formula & space group & case & theory & remark & result \\
\hline
intermetallic Ni$_6$Mn$_5$Fe & C2/m & - & DFT (r2SCAN) & doubtful: it relaxed to a cell whose proportions differ from the given one's by over 8% & magnetic moment per atom 2.23 Bohr magnetons per atom \\
intermetallic TiAl$_8$ & I4/mmm & (001) facet, 3.9 Å thick film & DFT (PBEsol) & - & surface energy per unit area 1.37 J/m^2 \\